We ran DFT-PBEsol on CuPt-ordered GaP0.5As0.5 (No. 160) (+0.75% biaxial strain in the (11-20) plane) and found that its perpendicular strain ε⊥ along the (11-20) normal is -0.393 %.
We ran DFT-PBE on InGa2P3 (No. 156) (-2.4% biaxial strain in the (11-20) plane) and found that its perpendicular strain ε⊥ along the (11-20) normal is 1.535 %.
When AgIn (No. 187) (+2% biaxial strain in the (11-20) plane) is calculated with DFT-PBEsol, the perpendicular strain ε⊥ along the (11-20) normal is -3.535 %.
When ordered Ga1.5Al0.5NP (No. 156) (+2% biaxial strain in the (11-20) plane) is calculated with DFT-PBEsol, the perpendicular strain ε⊥ along the (11-20) normal is -1.521 %.